Simulation summary

Formula & Symmetry & Case & Method & Remark & Result \\
\hline
tetragonal CaP$_{2}$Pd$_{2}$ & I4/mmm & (110)-oriented single crystal, current direction [1$\bar{1}$1], completely diffuse boundary scattering at the surfaces & r2SCAN + a Boltzmann size-effect model & not checked against measurements; its bulk resistivity comes from a calculation that missed its lab check & 295 K resistivity of a square nanowire, 5 nm × 5 nm cross-section 37.3 μΩ·cm; 295 K resistivity of a square nanowire, 10 nm × 10 nm cross-section 26.6 μΩ·cm; 295 K resistivity of a square nanowire, 20 nm × 20 nm cross-section 21.4 μΩ·cm \\
amorphous Al2O3 on amorphous InGaZnO4 & - & O atom (bonded to 1 H at 0.99 Å, 1 Ga at 1.88 Å and 1 In at 2.23 Å; bonded to the added H; 3.8 Å into the amorphous InGaZnO4 from the interface) at interstitial H (charge +1; 4.7 Å into the amorphous InGaZnO4 from the interface) in a stack & r2SCAN ΔSCF on HSE06 geometries & atoms' shifts narrowly missed their lab check; one small model of the interface; includes a wider rearrangement of the stack; not converged with the cell's size & O 1s BE shift (reference: mean peak position inside the amorphous InGaZnO$_{4}$, defect absent) 1.84 eV \\
elementary step IrCl* → Ir* + Cl* on Ir(111) in the presence of 16.5 preadsorbed Si* per nm² & - & surface cell area 1.03 nm² & optB88-vdW//rev-vdW-DF2 & this method puts whole depositions too far uphill; the surface itself rearranges; the layer rearranges into a lower form than its reference; an adsorbed state may be short-lived; the layer has a lower arrangement that the search missed; the layer is metastable & ΔE$_{rxn}$ (species adsorbed separately) -0.57 eV \\
bare Mo(110) & - & reaction FC6H4NH2 → C6H5FN* + H* (by N-H scission), 1.12 nm² cell & r2SCAN+rVV10 & - & q$_{Bader}$ of the reacting Mo atom at the transition state 0.26 e; q$_{Bader}$ of the reacting N atom at the transition state -1.17 e; q$_{Bader}$ of the reacting H atom at the transition state -0.01 e \\
tetragonal-phase (P4mm) PbZr$_{0.5}$Ti$_{0.5}$O$_{3}$(001) with NbO$_{2}$-terminated SrNbO$_{3}$(001) top and bottom contacts shorted together & - & 17 cation planes thick, ending in PbO, ordered alloy, cubic perovskite SrNbO3 strained to fit the film, abrupt single-domain model & LDA on r2SCAN+rVV10 geometries & not checked against measurements; sensitive to spin; carriers spilled into the film in r2SCAN+rVV10, so barriers and fields reflect a pinned band edge, not the interface & normal component of the electric field within the film (negative if directed against the polarisation) -1.4 MV/cm \\
HCN adsorbed on the Si-terminated HfSi(210) surface (b < c < a) & - & - & r2SCAN+rVV10//rev-vdW-DF2 & the same calculation in rev-vdW-DF2 missed its lab check & adsorption energy E$_{ads}$ (negative = bound) -1.94 eV; formation energy relative to CH$_{4}$(g), NH$_{3}$(g) and H$_{2}$(g) 1.64 eV \\
monoclinic hafnium oxide & P2$_{1}$/c & Si replacing Hf, most stable geometry for each charge state & DFT-HSE06 & not checked against measurements & relaxation volume of the defect with charge 0 -0.2 Å^3; dE_f/dε for biaxial strain in the (001) plane, tension positive, q = 0 86 meV/%; formation energy change per unit tensile strain under [100] uniaxial stress, defect charge 0 -35 meV/% \\
strontium-doped HfO$_{2}$, monoclinic P21/c polymorph, 3.12% cation-site substitution, 1.56% of O sites vacant as compensation & - & on a (001) polar-phase template at +2% epitaxial strain, in its own energetically favored orientation, one Hf$_{31}$SrO$_{63}$ quasirandom configuration & r2SCAN+rVV10 & - & density (ρ) 9.930 g/cc; effective polar phonon frequency ω$_{eff}$ 339 cm^-1 \\
gas-phase dissociative electron attachment e⁻ + GaMe(OEt) → Ga(OEt) + CH3⁻ & - & - & r2SCAN-D4//ωB97X-D3(BJ) & not checked against measurements & E$_{th}$ (thermochemical, 0 K) 1.04 eV \\
reaction Ru(acac)2(CO)2(g) → Ru(s) + 5/2 C2H4(g) + 6 CO(g) + CH4(g) & - & acac: acetylacetonate & ωB97M(2) with measured sublimation enthalpies & the same calculation in ωB97M-V missed its lab check & heat of reaction at 298 K (ΔH) 5.48 eV \\
the aqueous cleavage of the Si-Si bond of SiH2(OH)-SiH2BH3⁻ (a cluster model of boron-doped silicon) by HF & - & 3 further explicit waters, etchant at 1 mol/L, associative path & PBE0-D3(BJ)/SMD//B3LYP-D4 & this method missed its lab check & free energy of activation ΔG$_{act}$ (25 °C, max. rise from reactants or any prior minimum) 130.5 kJ mol⁻¹; log10 of the pseudo-first-order Eyring rate constant per bond in s⁻¹ at 25 °C and 1 mol/L etchant -10.1 \\
SiO$_{2}$(101) (α-cristobalite, 4.9 single silanols/nm²) & - & band of the torsion of OH bonded to Si (2 modes per cell) at the reacting site after the step O-H* + Hf(OMe)4 → O-Hf(OMe)3* + MeOH, cell area 1.6 nm² & r2SCAN+rVV10 & such values missed their lab check in r2SCAN+rVV10; the product may have lower forms & harmonic vibrational frequency of the band's lowest mode 778 cm^-1; highest harmonic frequency in the band 794 cm^-1 \\
clean (110) facet of W & - & tetrakis(ethylmethylamido)hafnium adsorbed on a full inhibitor layer of bis(dimethylamino)dimethylsilane (bound by SiMe2(NMe2)2 → SiC4H12N* + C2H6N*; 1.3 per nm²), less one molecule per cell,, 1.48 nm² supercell & r2SCAN+rVV10 & - & d(N_ads–W_surf), shortest 2.27 Å; d(Hf_ads–W_surf), shortest 3.08 Å; Δz of the precursor's Hf from the undisturbed layer's top heavy atom, positive above it -0.6 Å; net Bader charge of the adsorbed molecule -0.29 e \\
amorphous Al3Lu & - & melt-quenched & r2SCAN on PBEsol geometries & a learned potential made the glass & DOS(E$_{F}$) 0.44 states/(eV atom); energy above the Pm-3m crystal 0.194 eV/atom \\
gas-phase dissociation AlMe3(NH3) → AlMe3 + NH3 & - & - & ωB97M-V//ωB97X-D3(BJ) & not checked against measurements & bond dissociation energy D_0 0.97 eV \\
wurtzite-type Al$_{0.67}$Sc$_{0.33}$N with lanthanum substituted on 16.7% of the cation sites & - & (0001) film, +1% biaxial strain, Al$_{24}$Sc$_{16}$La$_{8}$N$_{48}$ SQS cell, homogeneous polarization switching via the h-BN-like structure & r2SCAN+rVV10 & - & mean anion displacement relative to the cations 0.966 Å; effective anion charge averaged over the switching path -3.04 e \\